compound, symmetry, functional, result
tetragonal Mg4Au5Ga, "P4/mmm, tetragonal", r2SCAN meta-GGA, electric field gradient Vzz at Ga -2.66 ×10²¹ V/m²; η of the EFG at Ga 0.00; magnitude of CQ(Ga) 11.0 MHz; highest ν_NQR(Ga) 5.51 MHz
monoclinic SrZn2F6, "C2/m, monoclinic", r2SCAN meta-GGA, bulk modulus B0 64 GPa
monoclinic BaSn2F6, "C2/c, monoclinic", r2SCAN meta-GGA, Ba 5p orbital occupancy per atom 5.9; band center ε_5p − E_VBM of occupied Ba states -11.43 eV; Sn 5s orbital occupancy per atom 1.6; band center ε_5s − E_VBM of occupied Sn states -3.72 eV; Sn 5p orbital occupancy per atom 1.0; band center ε_5p − E_VBM of occupied Sn states -3.59 eV
tetragonal MgPd7As2, "I4/mmm, tetragonal", r2SCAN meta-GGA, color coordinate L* 80; a* value 3; b* 3; CIELAB chroma C* 5
monoclinic BaCu3Ge2, "C2/m, monoclinic", r2SCAN meta-GGA, unscreened Drude plasma frequency ħω_p 4.12 eV; minimum unscreened plasma energy over polarizations 2.34 eV; lowest-energy plasmon 12.24 eV; plasmonic figure of merit −ε′/ε″ at 633 nm 0.15; solar absorptance αs (opaque) 44 %; visible light transmission (VLT) through a 10 nm film 32 %
tetragonal La4YAg, "P4/mmm, tetragonal", r2SCAN meta-GGA, color coordinate L* 83; a* value 0.00; b* 2; CIELAB chroma C* 2
Sb2Se, P2/m, r²SCAN+rVV10, average net Bader charge per Sb atom 0.31 e; average net Bader charge per Se atom -0.62 e
hexagonal Ta4GaC2P, "P-6m2, hexagonal", r2SCAN meta-GGA, imaginary part of the interband dielectric function at 3 eV 18; imaginary part of the interband dielectric function at 5 eV 11
orthorhombic HfNb3C4, "Cmmm, orthorhombic", r2SCAN meta-GGA, imaginary part of the interband dielectric function at 0.5 eV 56; imaginary part of the interband dielectric function at 0.75 eV 20; imaginary part of the interband dielectric function at 1 eV 12; imaginary part of the interband dielectric function at 1.25 eV 11; imaginary part of the interband dielectric function at 1.5 eV 10; imaginary part of the interband dielectric function at 2 eV 8.8
tetragonal CaMn2Si2C, "P4/mmm, tetragonal", r2SCAN meta-GGA, total magnetic moment per atom 0.0 μ_B/atom
Cu4Te2SeS, I-42m, r2SCAN meta-GGA, "optical dielectric constant (real part, 633 nm) -6.2; imaginary dielectric function ε2(633 nm) 1.7"
monoclinic Ag2Au5Al3, "C2/c, monoclinic", r2SCAN meta-GGA, product of resistivity and electron mean free path along the least favourable axis 19.0 ×10⁻¹⁶ Ω m²
ilmenite-type TiSnO3, R-3, r²SCAN+rVV10, Ti 3d orbital occupancy per atom 1.9; band center ε_3d − E_VBM of occupied Ti states -5.09 eV; Sn 5s orbital occupancy per atom 1.5; band center ε_5s − E_VBM of occupied Sn states -4.93 eV; Sn 5p orbital occupancy per atom 1.1; band center ε_5p − E_VBM of occupied Sn states -3.97 eV
monoclinic Tl3I2Cl, "C2/c, monoclinic", r2SCAN meta-GGA, electronic band gap at the r2SCAN level without SOC 2.40 eV
tetragonal La2AuZn7, "P-4m2, tetragonal", r2SCAN meta-GGA, average net Bader charge per La atom 1.54 e; average net Bader charge per Au atom -1.06 e; average net Bader charge per Zn atom -0.29 e
olivine-type lithium tetraiodozincate, -, r²SCAN+rVV10, energy spacing of the two uppermost valence bands 0.00 eV